Calculated properties

Q: What does harmonic transition-state theory on r2SCAN+rVV10//rev-vdW-DF2 give for the reaction Ru(cyclo[CCHCHCHCH])(C2H5)(CO)2* → Ru(C2H5)(CO)2* + cyclo[CCHCHCHCH]* on Ru(10-15) (remark: the same calculation in rev-vdW-DF2 missed its lab check on barriers; an adsorbate's ring lies on the surface, and has nearly left its metal)?
A: The log10(k_f/s⁻¹) at 200 °C is 3.8, the log10(k_f/s⁻¹) at 300 °C is 5.6 and the log10(k_f/s⁻¹) at 400 °C is 6.8.

Task: estimate the r2SCAN on HSE06 geometries result for Mn on Si's site in zinc-blende SiGe (F-43m) (an ordered alloy, charge -2, spin 5/2, about Td symmetry) (remark: a mean over unlike nuclei or directions).
Answer: total germanium spin population 0.25 electrons, total manganese spin population 4.47 electrons and total silicon spin population 0.28 electrons

Q: What does ωB97M-V/SMD//B3LYP-D4 give for the aqueous cleavage of the Ge-Ge bond of GeH3-GeH3 (a cluster model of germanium) by OH⁻ with N(CH3)4⁺ (3 further explicit waters, etchant at 1 mol/L, its parts already together, direct path with no adduct) (remark: this method missed its lab check)?
A: The G(reactant complex) − G(separated reactants) at 25 °C is 22.3 kJ/mol, the free-energy barrier from the infinitely separated reactants to the first TS at 25 °C (Ge–O bond formation, Ge–Ge bond rupture and H transfer) is 86.9 kJ/mol, the G_rel of the intermediate after bond scission and attachment of a new group to the center (25 °C, reference: separated reactants) is 69.1 kJ/mol and the Gibbs energy ΔG of the post-reactive complex relative to the reactants at infinite separation (25 °C) is 26.5 kJ/mol.

Q: What does HSE06 hybrid DFT give for a gold dopant on a hafnium site in HfZrO₄ (Pc, #7) (spin magnetic moments of 0 and 1 μB in charge states -3 and -4, respectively) (remark: it has rearranged away from the named sites; one charge is never the lowest (negative U); the host also self-traps holes; such values missed their lab check)?
A: The 0 K emission peak width (FWHM) for capture of a VBM hole by the -4 charge state is 0.45 eV.

Q: What does optB88-vdW//rev-vdW-DF2 give for the reaction SiBrCl3* → SiBrCl2* + Cl* on Si/Ti-terminated C54-TiSi2(131) (axes a < b < c) (remark: not checked against measurements)?
A: The surface reaction energy ΔE, each adsorbate in its own cell is -2.56 eV.

Task: estimate the r2SCAN meta-GGA result for the complex formed by a fluorine dopant on an oxygen site and a gallium-site vacancy in monoclinic Ga₂O₃ (4 O around the Ga site (mean 1.84 Å) and 3 Ga around the O site (mean 1.91 Å), M = 1 μ_B for charge -1, 0 μ_B for charge -2, charge -2 in its metastable form) (remark: such energies were too low in their lab check).
Answer: vertical emission energy for radiative capture of an electron by the defect in charge state -1 0.49 eV and E_opt (vertical), electron photoionization to the conduction band from charge -2 2.51 eV

Q: What does r2SCAN meta-GGA give for a phosphorus dopant on an aluminum site in AlN (spin magnetic moments of 0 and 1 μB in charge states +2 and +1, respectively) (remark: one charge is never the lowest (negative U); such barriers missed their lab check, and real ones can be far lower)?
A: The classical thermal barrier for hole capture from the 1D configuration-coordinate model, starting charge state +1 is 0.72 eV.

Task: estimate the r2SCAN meta-GGA result for an ordered alloy with Sc substituting for 1 of 4 Ga atoms in GaN (P6₃mc, #186) (WZ, Ga₃ScN₄ cell, P3m1, net charge 0, full Sc (0001) planes, pure shear on the (10-10)[-12-10] slip system, other σ_ij relaxed) (remark: a metastable form, as the cell has a lower one with no load).
Answer: strain along the plane normal under 21% shear 3.0 %, strain along the plane normal under 23.1% shear 3.5 %, strain along the plane normal under 24.5% shear 3.7 %, strain along the plane normal under 26.2% shear 4.0 % and strain along the plane normal under 28% shear 4.3 %

Q: What does r2SCAN+rVV10 give for a surface Hf atom (bonded to 5 O, and to 2 Cl of the adsorbate; 0.8 Å below the adsorbate-free surface's top heavy atom) beside intact adsorbed Si2Cl6 on clean m-HfO₂(001) (surface coverage 0.95 nm⁻²) (remark: the surface is metastable, as it has a lower form; at best metastable, as a reacted form is lower)?
A: The Hf-O bond length (min) is 1.95 Å, the distance from Hf to its farthest bonded O neighbor is 2.44 Å, the smallest r(Hf–Cl) to the adsorbed species is 2.70 Å and the longest Hf–Cl bond length to the adsorbate is 2.71 Å.

Task: estimate the HSE06 hybrid DFT result for the complex formed by a lanthanum dopant on an aluminum site and a zinc dopant on an aluminum site in alpha-Al₂O₃ (charge 0, spin 1/2, about C1 symmetry, nucleus: Zn with 4 O at 1.88 to 2.06 Å, part of the defect, 2.43 Å from the atom with the most spin).
Answer: ⁶⁷Zn electric quadrupole coupling e²qQ/h 26.0 MHz, asymmetry parameter η 0.42, ∫(ρ↑ − ρ↓) dV over the atom's Voronoi cell 0.001 electrons, integrated s spin density inside the atomic PAW sphere -0.003 electrons, atomic p spin population ρ_p (PAW sphere) -0.005 electrons and d contribution to the site's PAW-sphere spin magnetisation 0.008 electrons

Q: What does binary-encounter-Bethe (BEB) theory on G0W0 levels//ωB97X-D3(BJ) give for gaseous Ta(NtBu) (name: (tert-butylimido)tantalum) (remark: not checked against measurements)?
A: The peak total electron-impact ionisation cross-section is 21.1 Å² and the electron impact energy at maximum σ_ion is 65 eV.

Q: What does r2SCAN meta-GGA give for a Zn atom (bonded to 4 O at 1.99 to 2.09 Å) (the higher in coupling of 2 such) in indium zinc oxide (amorphous, 1 In per 5 Zn) (undefected host, quenched structure no. 6) (remark: such values missed their lab check; a learned potential made the glass; the sign means little, as η is near 1)?
A: The ⁶⁷Zn quadrupole coupling constant (C_Q) is -15.8 MHz and the electric field gradient asymmetry parameter is 0.93.

Q: What does HSE06 hybrid DFT give for a cadmium dopant on a silicon site in β-Si₃N₄ (charge 0, spin 1, about Cs symmetry, nucleus: Si with 4 N at 1.72 to 1.73 Å, 1.73 Å from the atom with the most spin) (remark: the isotropic part lacks core polarization)?
A: The ²⁹Si isotropic hyperfine coupling constant is 14.3 MHz and the A_dip(²⁹Si) (A∥ = A_iso + 2A_dip) is -0.16 MHz.

Q: What does r2SCAN meta-GGA give for an additional atom of phosphorus in RhSi (Pnma, #62) (occupying a Si site after displacing its Si atom) (remark: may depend on the cell's size; probably only metastable against splitting into two defects)?
A: The P offset from the closest perfect-lattice Si site is 0.22 Å.

Task: estimate the r2SCAN with HSE06 band edges result for Rh on In's site in InAlP2 (P-4m2) (remark: less sure for a partly filled d or f shell; a charge may not be stable).
Answer: charge-state transition level (2+/1+) referenced to the VBM 0.16 eV and charge-state transition level (2+/1+) under the CBM 2.10 eV

Q: What does r2SCAN ΔSCF give for an In atom (with a share of the trapped electrons; neighbours O at 2.15, 2.16 and 2.24 Å; nearest metal In at 2.85 Å; 2.09 Å from the defect) at an O vacancy holding one H (charge -1; as H on metal; the missing O was bonded to 3 In and 1 Zn; nearest metals In at 2.1 Å, In at 2.1 Å, Zn at 2.2 Å, In at 2.6 Å and Zn at 3.7 Å) in amorphous In-Ga-Zn oxide (In:Ga:Zn = 10:1:1) (remark: not checked against measurements; a learned potential made the glass; it may ionize in a larger cell; metals trap two of the electrons, and in HSE06 such forms are almost never as stable as charge +1; without the cell's charged background, about 0.2 eV higher per unit of positive charge)?
A: The In 3d XPS binding energy shift vs. the mean over In atoms in the defect-free film is -0.14 eV.